Calculated properties

LDA predicts that a parallel bilayer of Bi2Te3 in AbCaB AbCaB stacking (atomic planes listed from the bottom, A/B/C for anions and a/b/c for cations) (remark: not checked against measurements) has an energy relative to AbCaB CaBcA stacking of 78.16 meV per unit cell, an interlayer gap Δz between the interfacial atomic planes of 2.912 Å, a frequency of the shearing vibration between rigid layers of 9.3 1/cm and an interlayer breathing frequency ω_LB in the rigid-layer model of 20.6 1/cm.